First-principles data

We ran DD-r2SCAN on a bismuth-for-silicon substitution in alpha-quartz SiO2 (total spin moment of 0 μB in the +1 charge state and 1 μB in the 0 charge state) and found that its ΔQ (+1/0) is 6.01 amu^½ Å and its max. atomic displacement, +1/0 is 0.64 Å. We ran HISS on a zinc-for-silicon substitution in beta-Si3N4 (total spin moment of 1 μB in the +1 charge state and 2 μB in the 0 charge state) (remark: the spin is unsure) and found that its ΔQ (+1/0) is 4.03 amu^½ Å and its max. atomic displacement, +1/0 is 0.74 Å. We ran DD-r2SCAN on a vacancy of Si next to a vacancy of Si in 4H-SiC [P63mc] (on the hexagonal site of Si and the hexagonal site of Si, net spin 6 μB at charge -2 and 5 μB at charge -3, in a metastable form at charge -2) (remark: the same atoms are lower as another defect; the spin is unsure; the pair isn't bound at some charges) and found that its ΔQ (-2/-3) is 0.82 amu^½ Å and its max. atomic displacement, -2/-3 is 0.08 Å. We ran DD-r2SCAN on a bromine-for-oxygen substitution in monoclinic HfO2 (O site with Hf coordination number 3 and average bond distance 2.08 Å, supercell moment 1 μB for charge 0, 0 μB for charge -1) and found that its ΔQ (0/-1) is 1.97 amu^½ Å and its max. atomic displacement, 0/-1 is 0.13 Å. When an antimony substitutional next to a chlorine interstitial in diamond cubic Si (total spin moment of 0 μB in the +2 charge state and 1 μB in the +1 charge state) is calculated with DFT-r2SCAN (remark: one charge is never the lowest (negative U); the pair isn't bound at some charges), the ΔQ (+2/+1) is 1.87 amu^½ Å and the max. atomic displacement, +2/+1 is 0.28 Å. When a lithium-for-zinc substitution in ZnGaInO4 [P2/m] (ordered cations, spin moment of 1 μB in the 0 charge state and 0 μB in the -1 charge state) is calculated with DFT-HSE06, the ΔQ (0/-1) is 4.19 amu^½ Å and the max. atomic displacement, 0/-1 is 0.32 Å. When interstitial W in wurtzite GaN [P63mc] (net spin 1 μB at charge +1 and 0 μB at charge 0) is calculated with DFT-HSE06 (remark: the same atoms are lower as another defect), the ΔQ (+1/0) is 2.34 amu^½ Å and the max. atomic displacement, +1/0 is 0.10 Å.